Simulation summary

Tl3Fe (P42/mnm) / AM05 / magnetic moment: 0.58 μB per atom
CoCu2Pb2O2S2 (I4/mmm) / DFT (PBEsol) / magnetic moment: 0.20 μB per atom
NpRu2Si2 (I4/mmm) / DFT (LDA) / magnetic moment: 0.66 μB per atom
RuKO3 (P21/c) / r2SCAN+D3(BJ)-ATM / magnetic moment: 0.20 μB per atom
PbFe2Ba3O9 (P-3m1) / hybrid DFT (HSE06) / magnetic moment: 0.53 μB per atom
SnNi7 (Fm-3m), under an applied pressure of 1.5 GPa / DFT (PBEsol) / magnetic moment: 0.30 μB per atom
MoCo7 (P-6m2) / hybrid DFT (HSE06) / magnetic moment: 1.74 μB per atom
AlTi3Mn2S8 (R-3m) / hybrid DFT (HSE06) / magnetic moment: 0.50 μB per atom